LaCoGe₃ [#107], r2SCAN-optimized geometry
functional: LAK + Boltzmann transport with a constant mean free path
remark: the same calculation in r2SCAN missed its lab check
effective carrier density derived from the magnitude of the averaged Hall coefficient at 295 K: 9.97 ×10²² cm⁻³
Hall mobility μH at 295 K per nanometer of mean free path: 0.302 cm²/(V s)

Bi₉I₂ [#11], relaxed using the r2SCAN functional, b the shortest axis and c the longest
functional: r²SCAN + spin-orbit coupling + Boltzmann transport with a constant mean free path
remark: the same calculation in r2SCAN missed its lab check; without dispersion, so weakly bound layers or chains may lie too far apart; the mean Hall coefficient's sign depends on the scattering that is assumed; so anisotropic that a polycrystal's value can lie far from the mean
effective carrier density derived from the magnitude of the averaged Hall coefficient at 295 K: 0.212 ×10²² cm⁻³
Hall mobility μH at 295 K per nanometer of mean free path: 4.66 cm²/(V s)